DFT results

* SnCs4Br6 (R-3c, no. 167): r2SCAN+rVV10 density 4.11 g/cm³, energy above competing phases -2 meV/atom, cohesive energy 3.15 eV/atom
* ZnMnCrO4 (C2/c): r2SCAN+U density 5.33 g/cm³, energy above competing phases 10 meV/atom; vs experiment: ZnMnCrO4 (I41/amd): density 5180 kg/m³
* BiVO4 (Cmcm): PBE density 5.36 g/cm³, energy above competing phases 29 meV/atom, cohesive energy 5.35 eV/atom; vs experiment: BiVO4 (pucherite, Pbcn): density 6.57 g/cm³
* Sn2Li9Si (P-3m1, no. 164): r2SCAN density 2.70 g/cm³, energy above competing phases 10 meV/atom, cohesive energy 2.49 eV/atom, states at Fermi level 0.22 per eV per atom